Simulation summary

r²SCAN gives the (001) face of Sc₂IrGa (space group No. 123) a surface formation energy of 1.48 J/m2. r²SCAN gives the (010) surface of ZrSi2 (space group Cmcm) a surface formation energy of 1.84 J/m2. r²SCAN predicts that the (311̄) face of Sc₄GeTe₃ (space group No. 12) has a surface formation energy of 0.51 J/m2. r²SCAN gives the (311) face of Ca₂Y₂O₅ (space group No. 64) (remark: perhaps lowered by a distortion) a surface formation energy of 1.28 J/m2.